Within rev-vdW-DF2//r2SCAN+rVV10, the reaction Al(SCH3)* + 2 F* → Al vacancy + AlF2(SCH3)(g) at a top Al atom (originally bonded to 3 F and 3 O) on fluorinated α-Al2O3(0001), θ(F) = 10.2 nm⁻² (1.37 nm² cell of a rebuilt version of the surface) (remark: not checked against measurements; the surface has many rebuilt forms, and lower ones may exist) is found to have an energy required for desorption of the etch product of 4.80 eV.
Within RPBE//r2SCAN+rVV10, the reaction CaH* + F* → Ca vacancy + CaHF(g) at a top Ca atom (originally bonded to 7 F) on (111) surface of CaF2 (A = 1.52 nm² per surface cell) (remark: not checked against measurements) is found to have an energy required for desorption of the etch product of 4.60 eV.
The reaction Ca(OCH3)2* + 2 H* (on O) → Ca vacancy holding 2 H + Ca(OCH3)2(g) at a top Ca atom (originally bonded to 5 O) on clean (100) surface of CaO (A = 1.37 nm² per surface cell) was studied in ωB97M-V//r2SCAN+rVV10 (remark: not checked against measurements), where its energy required for desorption of the etch product equals 4.23 eV.
The reaction Al(CO)2* + 3 F* → Al vacancy + AlF3(CO)2(g) at a top Al atom (originally bonded to 5 F) on amorphous AlF3 (1.39 nm² cell) was studied in RPBE//r2SCAN+rVV10 (remark: not checked against measurements; a state may be metastable; one site of one small amorphous model), where its energy required for desorption of the etch product equals 1.06 eV.
Within RPBE//r2SCAN+rVV10, the reaction Hf(C2H5)4* → Hf vacancy + Hf(C2H5)4(g) at a top Hf atom (originally bonded to 6 F; already out on the surface, 6.3 Å from its lattice site) on F-terminated m-HfO2(-111) (18.3 F nm⁻²) (1.31 nm² cell of a rebuilt version of the surface) (remark: not checked against measurements; includes a rearrangement of the surface; the surface has many rebuilt forms, and lower ones may exist; the surface is metastable, as it has a lower form) is found to have an energy required for desorption of the etch product of -0.43 eV.